Calculated properties

GGA-PBEsol run on α-cristobalite SiO2(101) surface with 4.9 single silanol groups per nm², band of the symmetric Si-Cl stretch of Cl bonded to Si (one mode per cell) at the reacting site after the step O-H* + Si(nPr)Cl3 → O-SiCl3* + C3H8, cell area 1.6 nm² (remark: such values missed their lab check in r2SCAN+rVV10; the product may have lower forms; less sure, as it couples to atoms that were held) finished: harmonic frequency = 442 cm⁻¹
r²SCAN+rVV10 run on H-saturated Si(100)-2×1 (two H per dimer, one on each Si), band of the bend of CH bonded to two C (mixed with the C-C stretch of CH bonded to two C; the 3rd highest in wavenumber of 7 such; 2 modes per cell) at the reacting site after the step Si-H* + CoCp2 → Si-C5H5* + CoH(C5H5), cell area 1.2 nm² (remark: the product may have lower forms) finished: intensity-weighted mean harmonic frequency = 1103 cm⁻¹